Calculations on the C–F complex (C_O–F_O) in monoclinic HfO2 in P2_1/c (charge 0, spin 1/2, on the O site with 4 Hf at a mean 2.20 Å and the O site with 3 Hf at a mean 2.08 Å, about C1 symmetry, nucleus: Hf with 5 O at 2.07 to 2.17 Å, 1 F at 2.21 Å and 1 C at 2.23 Å, 2.23 Å from the atom with the most spin) with HSE06 hybrid DFT (remark: this charge is never the stable one; the isotropic part lacks core polarization) yield an isotropic hyperfine coupling constant of ¹⁷⁷Hf of 97.0 MHz and an axial part (A∥ − A_iso)/2 of the ¹⁷⁷Hf hyperfine tensor of 12.6 MHz.